First-principles data

Calculations on ZrS2IBr [P-1, No. 2] with r2SCAN+rVV10 yield a Zr 4d electron count per atom (filled states) of 2.7, a S 3p electron count per atom (filled states) of 4.2, a mean energy of the filled sulfur 3p states measured from the valence band edge of -3.22 eV, an I 5p electron count per atom (filled states) of 5.3, a mean energy of the filled iodine 5p states measured from the valence band edge of -1.75 eV and a Br 4p electron count per atom (filled states) of 5.3.